Computed values

La17Sc6MoO36 (P1) | HSE06 | density 5.67 g/cm³ | energy above competing phases 67 meV/atom
rhombohedral CdAlAsTe (R3m) | r2SCAN | density 5.03 g/cm³ | energy above competing phases 122 meV/atom | cohesive energy 2.93 eV/atom
orthorhombic InS | r²SCAN+rVV10 | density 5.15 g/cm³ | energy above competing phases -35 meV/atom | cohesive energy 3.57 eV/atom [experiment: density = 5.18 g/cm³]
Sr2AgZn (Amm2) | r2SCAN | density 4.58 g/cm³ | energy above competing phases 3 meV/atom | cohesive energy 2.22 eV/atom | states at Fermi level 0.67 per eV per atom
HgInAsSe (R3m) | r2SCAN | density 6.72 g/cm³ | energy above competing phases 11 meV/atom | cohesive energy 2.41 eV/atom
In36IrTe18Se17 (P3m1) | r²SCAN+rVV10 | density 5.83 g/cm³ | energy above competing phases 51 meV/atom | cohesive energy 3.18 eV/atom | states at Fermi level 0.09 per eV per atom
Mn3FeGe2 (Ibam) | r2SCAN | density 6.95 g/cm³ | energy above competing phases 8 meV/atom | cohesive energy 3.85 eV/atom | states at Fermi level 0.70 per eV per atom
BiCu2O4 (I41/a) | r²SCAN+U | density 8.18 g/cm³ | energy above competing phases 20 meV/atom
V3WTe7Se (R3m) | r²SCAN+rVV10 | density 7.15 g/cm³ | energy above competing phases 128 meV/atom | cohesive energy 3.97 eV/atom | states at Fermi level 0.11 per eV per atom
monoclinic Mn5Ir2 (C2/m) | r2SCAN | density 11.19 g/cm³ | energy above competing phases 23 meV/atom | cohesive energy 4.70 eV/atom | states at Fermi level 0.30 per eV per atom
orthorhombic CsCuSe4 (P212121) | r²SCAN+rVV10 | density 4.95 g/cm³ | energy above competing phases -2 meV/atom | cohesive energy 3.13 eV/atom
monoclinic HfZr4N4 (C2/m) | r²SCAN+rVV10 | density 8.35 g/cm³ | energy above competing phases 28 meV/atom | cohesive energy 7.35 eV/atom | states at Fermi level 0.40 per eV per atom
CrFe11Si4 (P4mm) | r2SCAN | density 7.22 g/cm³ | energy above competing phases 66 meV/atom | cohesive energy 4.74 eV/atom | states at Fermi level 0.58 per eV per atom
trigonal PrRhI (P-3m1) | r²SCAN+D4 | density 6.58 g/cm³ | energy above competing phases -17 meV/atom | states at Fermi level 0.12 per eV per atom
hexagonal SrIn2 (P63/mmc) | r²SCAN+rVV10 | density 6.02 g/cm³ | energy above competing phases -102 meV/atom | cohesive energy 3.04 eV/atom | states at Fermi level 0.10 per eV per atom
monoclinic Ag3SnTe3 (P21/c) | r²SCAN+rVV10 | density 6.40 g/cm³ | energy above competing phases 120 meV/atom | cohesive energy 2.96 eV/atom
W24Mo7Sb (Fm-3m) | r2SCAN | density 16.94 g/cm³ | cohesive energy 7.23 eV/atom | states at Fermi level 0.34 per eV per atom
Ti3NbIn2N2 (P3m1) | LDA | density 7.35 g/cm³ | energy above competing phases 17 meV/atom | states at Fermi level 0.56 per eV per atom
trigonal Be35TcO36 (P3m1) | r2SCAN | density 3.22 g/cm³ | cohesive energy 6.20 eV/atom
rhombohedral In3S4 (R-3m) | r²SCAN+rVV10 | density 5.05 g/cm³ | energy above competing phases 44 meV/atom | cohesive energy 3.60 eV/atom | states at Fermi level 0.13 per eV per atom
orthorhombic NdNi2Si (Cmcm) | r2SCAN | density 7.26 g/cm³ | energy above competing phases 15 meV/atom | states at Fermi level 0.68 per eV per atom
hexagonal HoCuIn (P-62m) | r2SCAN | density 9.28 g/cm³ | energy above competing phases -38 meV/atom | states at Fermi level 0.35 per eV per atom
Hf3ZrO8 (I-42m) | r2SCAN | density 9.37 g/cm³ | energy above competing phases 43 meV/atom | cohesive energy 7.70 eV/atom
K2Cu2SnTe4 (Ibam) | r²SCAN+rVV10 | density 4.98 g/cm³ | energy above competing phases 45 meV/atom | cohesive energy 3.16 eV/atom